Simulation summary

When C on O's site in a stack of monoclinic HfO2(010) between TiN(001) electrodes (site in the monoclinic-phase HfO2 film with 3 Hf bonds, 9.3 Å from the electrode's outermost plane at interface 1, 9.4×10¹³ cm⁻²) is calculated with LAK (remark: one site in one model), the charge state at the electrode's Fermi level is -2 e, the number of Bader electrons that the electrode gains from the defect is -0.94 and the Bader charge of the C atom is -2.02 e.